According to SevenNet-0 (machine-learned potential), the Sc-Ru-Au compound Sc3Ru2Au (P4/mmm, no. 123) has a formation energy of -0.7 eV per atom.
At the SevenNet-l3i5 (machine-learned potential) level, Ir6Zn3AlGa2 (Immm) shows a volume of 14 Å³ per atom.
At the r2SCAN meta-GGA level, zinc-blende CdS (F-43m) (+2.4% uniaxial strain along [111]) shows a lattice constant a of 5.896 Å, a density of 4.684 g/cm³, a mean distance to the nearest neighbour of 2.551 Å, a shortest distance from S to its first shell of neighbours of 2.551 Å, a longest distance from S to its first shell of neighbours of 2.561 Å and a mean transverse strain of -0.741 %. When unstrained CdS (sphalerite, F-43m) is measured, the density is 4.835 g/cm³ (298 K, X-ray density). When unstrained CdS (zincblende, F-43m) is measured, a = 5.81 Å (298 K).
At the optPBE-vdW level, MoTiS3Se (P3m1, no. 156) shows a volume of 20 Å³ per atom.
At the LAK level, sulfur dioxide (P2_1, no. 4) (at 3 GPa) shows a computed smallest direct gap of 3.234 eV.
According to PET-MAD-S 1.6+D3(BJ) (machine-learned potential), Mg2Be2Se3S (Cm, no. 8) has a formation energy of -1.2 eV per atom.
At the HSE06 hybrid DFT level, GaCuSiO4 (Imma, no. 74) (on the lattice of CuInSiO4) shows a computed band gap of 1.0 eV.
At the PBE0 level, AlGaB2P4 (Pm, no. 6) (-2.4% biaxial strain in the (100) plane) shows a computed smallest direct gap of 1.599 eV, an energy relative to the unstrained cell of 16.95 meV/atom and a mean in-plane stress, positive in tension of -7.399 GPa.
At the r2SCAN meta-GGA level, Zn3Cd2S3Se2 (Imm2, no. 44) (+2% biaxial strain in the (010) plane) shows a lowest optical phonon at the zone centre (negative if imaginary) of 43.43 cm⁻¹, a mean electronic relative permittivity of 5.934 and a long-wavelength refractive index (mean over directions) of 2.436.
At the RPA@r²SCAN level, the yttrium aluminum gallium nitride YAl2GaN4 (Pmm2, no. 25) shows a formation energy of -1.2 eV per atom.
At the OFR2 level, Nb2Hf2CN3 (Pmmm, no. 47) shows a volume of 11 Å³ per atom.
According to HSE03, strontium phosphide (P-3m1, no. 164) has a computed band gap of 1.0 eV.